Crystal & Space group & System & Method & Remark & Spin-up minus spin-down electron count in the atom's Voronoi cell [electrons] \\
\hline
diamond cubic silicon & Fd-3m, #227 & interstitial F atom complexed with an interstitial O atom (F_i–O_i), charge 0, spin 1/2, about Cs symmetry, nucleus: Si with 4 Si at 2.33 to 2.36 Å, 5.45 Å from the atom with the most spin & r²SCAN on HSE06 geometries & this charge is never the stable one & 0.009 \\